Calculated properties

InAl2GaSb4 (No. 82)
functional: PBEsol+D3
remark: doubtful: it includes the strain energy of another functional's geometry
energy of mixing from InAl3Sb4 and InGa3Sb4 in the I-42m structure: 2.623 meV/atom